First-principles data

| compound | space group | system | method | remark | result | experiment |
|---|---|---|---|---|---|---|
| trigonal ordered Mg₀.₅Cd₀.₅S | No. 156 | (112̄0) surface, 6.2 Å thick film | revPBE+D3 | - | ionisation energy 6.20 eV | - |
| monoclinic NbOBrI | No. 5 | - | MACE-MPA-0+D3(BJ) (machine-learned potential) | - | bulk modulus K 20 GPa | - |
| trigonal BeZn₂S₃ | No. 156 | (112̄0) surface, 3.7 Å thick film | DFT-LDA | - | electron affinity 3.32 eV | - |
| monoclinic Hf₅Zr₂NbN₈ | No. 6 | O incorporated on the N sublattice (O_N) (site 4 of 8), doped with 12.5% oxygen | GGA-PBEsol | - | density of states within about 0.4 eV of the Fermi energy 0.308 states/eV per atom | - |
| trigonal C₂Si | No. 156 | neutral Si antisite on the C site (Si_C) (site 3 of 4), in-plane biaxial strain of -1.2%, (0001) orientation (pseudocubic {111}), 24-atom simulation cell, Si-rich growth conditions | PET-MAD-S 1.6 (machine-learned potential) | - | ΔE_f 6.59 eV | - |
| ScSb3Se2Te4 | Cm | - | vdW-DF2 | - | theoretical maximum bandgap in the neighbourhood of the Fermi energy 0.271 eV; theoretical HOMO-LUMO gap 0.271 eV | - |
| hexagonal NaSnSb | No. 186 | Se incorporated on the Sb sublattice (Se_Sb), 1 out of 8 | LAK | doubtful | net spin magnetisation per cell 0.111 Bohr magnetons; maximum site-projected spin moment 0.017 Bohr magnetons | - |
| rhombohedral Ga₅ScN₆ | No. 146 | O incorporated on the N sublattice (O_N) (site 3 of 4), 1 out of 12 | r²SCAN | - | lattice parameter along the a axis 5.657 Å; unit-cell parameter c 15.66 Å; ⟨d_NN⟩ (dopant site, 4-fold coordination) 2.038 Å; change in cell volume per atom 1.804 % | - |
| orthorhombic ordered Mg₀.₅Zn₀.₅O | No. 26 | (010) surface, 11.2 Å thick film | r²SCAN | - | ionisation energy 5.18 eV | - |
| Sn2PtS3Se3 | Cm | sheet, 2 layers | HSEsol | doubtful | electron affinity 4.79 eV | - |
| WMoSe2Te2 | P3m1 | neutral Te vacancy (next to 3 Mo), 24-atom cell, from the pure elements | r2SCAN+rVV10 | - | ΔE_f 2.60 eV | - |
| cubic Ge₇C | No. 215 | - | GFN1-xTB (tight binding) | - | bulk modulus K 84 GPa | - |
| titanium dioxide(B) | - | (100) surface, 11.8 Å thick film | GGA-PBE | - | electron affinity 4.70 eV | TiO2 (phase not stated): electron affinity 4 eV |
| orthorhombic Sn₃MgO₄ | No. 38 | - | vdW-DF | - | average electron effective mass 0.32 m0 | - |
| trigonal ordered In₀.₇₅Ga₀.₂₅Se₀.₅S₀.₅ | No. 156 | I incorporated on the S sublattice (I_S) (site 1 of 2), doped with 12.5% iodine | PBE+D3(BJ) | - | lattice parameter along the a axis 3.918 Å; unit-cell parameter c 16.48 Å; ⟨d_NN⟩ (dopant site, 3-fold coordination) 2.996 Å; change in cell volume per atom 2.751 % | - |
| hexagonal Au₂AgSn | No. 187 | - | PET-OMAD-S (machine-learned potential) | - | heat of formation 0.00 eV/atom | - |
| Ga5AlAsSb5 | Pmm2 | neutral Ga interstitial, 24-atom cell | r²SCAN | - | theoretical maximum bandgap in the neighbourhood of the Fermi energy 0.462 eV; theoretical HOMO-LUMO gap 0.000 eV | - |
| tetragonal ordered AlSb₀.₅As₀.₅ | No. 115 | neutral Sb antisite on the As site (Sb_As), 32-atom host supercell, chemical potentials taken from the elemental phases | GGA-PBEsol | - | ΔE_f 0.57 eV | - |
| monoclinic GeSi₂N₄ | No. 11 | (010) surface, 6.0 Å thick film | PBE0@PBE | - | ionisation energy 7.41 eV | - |
| 6R-CaSi2 | R-3m | Sr substituting for Ca, 1 in 8 | GGA-PBEsol | - | lattice parameter along the a axis 3.863 Å; unit-cell parameter c 30.07 Å; ⟨d_NN⟩ (dopant site, 7-fold coordination) 3.099 Å; change in cell volume per atom 1.380 % | - |
| trigonal ordered CaZnS₁.₅Se₀.₅ | No. 156 | (112̄0) surface, 10.4 Å thick film | CHGNet 0.3.0 (machine-learned potential) | - | surface energy σ 0.27 J/m^2 | - |
| monoclinic GeCN₂O | No. 9 | - | PBE+D3(BJ) | - | average electron effective mass 0.69 m0 | - |
| hexagonal ThAg₂ | No. 191 | (101̄1) surface, 10.3 Å thick film | GGA-PBEsol | - | surface energy σ 1.24 J/m^2 | - |
| rhombohedral MgGeSn₂O₆ | No. 146 | - | GGA-PBE | - | hole effective mass (harmonic mean over directions) 2.017 m0; isotropic shear modulus μ (Hill approximation) 46.79 GPa; E_VRH 124.4 GPa; c11 227.4 GPa; c12 130.0 GPa; c13 75.23 GPa | - |